Calculated properties

* Ge₂Hf₂NiPt [No. 115], (001)-plane biaxial strain: -1%: DFT-PBE lattice constant a 4.197 Å, lattice constant c 6.141 Å, density 11.61 g/cm³, mean distance to the nearest neighbour 2.566 Å, shortest distance from Pt to its first shell of neighbours 2.642 Å, longest distance from Pt to its first shell of neighbours 2.656 Å
* GePb [No. 186], (112̄0)-plane biaxial strain: +1.5%: DFT-r2SCAN lattice constant a 4.509 Å, lattice constant c 7.465 Å, density 7.159 g/cm³, mean distance to the nearest neighbour 2.752 Å, shortest distance from Pb to its first shell of neighbours 2.752 Å, longest distance from Pb to its first shell of neighbours 2.785 Å
* Al₃As₂Ga₃N₄ [No. 8]: DFT-PBE lattice constant a 17.94 Å, lattice constant b 3.428 Å, lattice constant c 5.691 Å, density 4.707 g/cm³, mean distance to the nearest neighbour 2.049 Å, β of the conventional cell 90.42 °
* Al₃B₅N₈ [No. 8]: DFT-r2SCAN lattice constant a 9.677 Å, lattice constant b 5.512 Å, lattice constant c 4.827 Å, density 3.401 g/cm³, mean distance to the nearest neighbour 1.639 Å, β of the conventional cell 110.5 °